DFT results

compound, space group, method, remark, result
Fe3Pd2Pt, Cmmm, r2SCAN, -, ε2^inter(0.5 eV) 25; ε2^inter(0.75 eV) 12; ε2^inter(1 eV) 14; ε2^inter(1.25 eV) 20; ε2^inter(1.5 eV) 29; ε2^inter(2 eV) 24
monoclinic Rb2TeBr4F2, No. 12, r2SCAN+rVV10, -, mean Bader charge on rubidium atoms 0.87 e; mean Bader charge on tellurium atoms 1.94 e; mean Bader charge on bromine atoms -0.54 e; mean Bader charge on fluorine atoms -0.76 e
MgMo2O5, Cmcm, r2SCAN+U, -, average Bader volume of Mg 4.9 Å^3; average Bader volume of Mo 11.3 Å^3; average Bader volume of O 14.6 Å^3
monoclinic Ca2HfSnN4, No. 10, r2SCAN, -, elastic stiffness constant C44 109 GPa; elastic stiffness constant C55 107 GPa; elastic stiffness constant C66 115 GPa; elastic stiffness constant C15 15.0 GPa; elastic stiffness constant C25 -7.5 GPa; elastic stiffness constant C35 5.0 GPa
Ti2IrGa, F-43m, r2SCAN, -, plasma frequency ωp 2.61 eV; root-mean-square Fermi velocity 2.93 ×10⁵ m/s; electrical resistivity times electron MFP 23.5 ×10⁻¹⁶ Ω m²; spin polarisation of the current 100 %
orthorhombic CsCuZrS3, No. 63, r2SCAN shifted to the HSE06 gap, -, "refractive index at 589 nm for light polarized along a 2.92; refractive index n along [010] at λ = 589 nm 2.57; n (E ∥ c, λ = 589 nm) 3.27"
orthorhombic Na2PdTe2, No. 36, r2SCAN+rVV10, -, formation energy from the elements -0.78 eV per atom
monoclinic Ni(IO3)2·4H2O, No. 14, r2SCAN+rVV10, -, separation of the two highest valence bands in the VBM spin channel 0.00 eV; E_VBM − E_VBM(opposite spin) 0.14 eV
hexagonal HfNiGa, No. 189, r2SCAN, -, elastic stiffness constant C11 280 GPa; elastic stiffness constant C12 86.5 GPa; elastic stiffness constant C13 127 GPa; elastic stiffness constant C33 228 GPa; elastic stiffness constant C44 118 GPa
orthorhombic ScZr2Pt, No. 71, r2SCAN, -, average Bader volume of Sc 11.9 Å^3; average Bader volume of Zr 19.5 Å^3; average Bader volume of Pt 30.3 Å^3
monoclinic C10H8O2, No. 4, r2SCAN+rVV10, -, elastic stiffness constant C11 15.4 GPa; elastic stiffness constant C12 6.7 GPa; elastic stiffness constant C13 12.1 GPa; elastic stiffness constant C22 35.2 GPa; elastic stiffness constant C23 8.4 GPa; elastic stiffness constant C33 18.2 GPa
Rb2CdMnF6, Fm-3m, r2SCAN+U shifted to the HSE06 gap, -, refractive index extrapolated to infinite wavelength 1.51; optical dielectric constant 2.29; index of refraction n for 589 nm light 1.53; Abbe number (νd) 60; direct optical absorption onset E_onset at 1 μm⁻¹ 4.78 eV; calculated blueshift of the absorption onset from the bandgap 0.96 eV
tetragonal Rb3Mn2F7, No. 139, r2SCAN+U, -, density-of-states mass of conduction electrons 0.50 m_e; effective density of states in the conduction band at 300 K 8.9e+18 cm^-3; ΔE to next CB (same spin) 1.35 eV; mh* 42 m_e; density-of-states mass md* for holes 29 m_e; effective density of states at the valence band edge at 300 K 3.9e+21 cm^-3
triclinic CsCrUS4, No. 2, r2SCAN+rVV10, -, formation energy relative to the convex hull 107 meV/atom; cohesion energy 4.69 eV per atom; theoretical density 4.80 g/cm³; DFT+SOC formation energy -1.424 eV per atom
monoclinic NbBi2, No. 12, r2SCAN+rVV10, -, average Bader volume of Nb 17.4 Å^3; average Bader volume of Bi 28.9 Å^3
monoclinic tantalum iridium tetratelluride, No. 8, r2SCAN+rVV10, -, mean Bader charge on iridium atoms -0.51 e; mean Bader charge on tantalum atoms 1.42 e; mean Bader charge on tellurium atoms -0.23 e
cubic ScTiPdPt, No. 216, r2SCAN, -, ε2^inter(3 eV) 6.3; ε2^inter(5 eV) 13
orthorhombic Mg2CuGa, No. 63, r2SCAN, -, calculated energy gap 0.00 eV
(H3O)Al(H5O2)F5·2H2O, Pc, r2SCAN+rVV10, -, electric field gradient (EFG) Vzz at aluminum nuclei 1.17 ×10²¹ V/m²; EFG asymmetry parameter η at the Al site 0.14; absolute value of eQV_zz/h at the aluminum nucleus 4.15 MHz; highest nuclear quadrupole resonance frequency of aluminum 1.24 MHz
monoclinic Mg2Ag2Au, No. 12, r2SCAN, -, N(EF) including spin-orbit coupling 0.27 per eV per atom
triclinic Fe4Ti2O9, No. 1, r2SCAN+U, -, μ0M 0.37 T
trigonal BaScV2O8, No. 164, r2SCAN, -, width of the energy range where the principal components of Re ε differ in sign 0.18 eV; average interband contribution to Im(ε) in the 800–2500 nm range 0.59
tetragonal EuAu5In, No. 119, r2SCAN, -, site-projected magnetic moment of Eu 6.78 Bohr magnetons
tetragonal Ni2VGa, No. 139, r2SCAN, -, volume-normalized absorption cross section of a small nanosphere in water (400–700 nm) 9.4 μm²/μm³; volume-normalized absorption cross section of a small nanosphere in water (700–1350 nm) 5.5 μm²/μm³
triclinic Rb2Ag2ZrSe3S, No. 1, r2SCAN+rVV10, -, energy offset between the first and second valence bands 0.15 eV
tetragonal SrCu2F11, No. 140, r2SCAN, -, volume 15.0 Å3/atom
orthorhombic HfTi2O, No. 65, r2SCAN, -, bandgap calculated with spin–orbit coupling (SOC) 0.00 eV
La4Ni3Ru, Pmm2, r2SCAN, -, "CIE L* 82; CIELAB red-green coordinate a* 0.00; CIELAB b* 2; CIE 1976 a,b chroma 2"
tetragonal BaNiPdGe2, No. 119, r2SCAN, "metallic, and in good metals electrons carry most of the heat", theoretical density 6.93 g/cm³; incompressibility K 53.2 GPa; θ_Debye 205 K; minimum phonon thermal conductivity 0.49 W m-1 K-1
zircon-type tantalum orthoborate, -, r2SCAN, -, bandgap pressure coefficient αP 21.8 meV/GPa; calculated volume deformation potential of the band gap aV -6.45 eV; calculated derivative of the smallest direct gap with respect to ln V -6.39 eV; incompressibility K 295 GPa
trigonal KUAu2Sb2, No. 164, r2SCAN+rVV10, -, absolute value of the spin moment μS at the U site (SOC included) 2.42 Bohr magnetons
Pd2Cu5Ag2, C2/m, r2SCAN, -, nearest-neighbour Pd–Cu distance 2.55 Å; nearest-neighbour spacing d(Cu–Cu) 2.56 Å; nearest-neighbour Cu–Ag distance 2.58 Å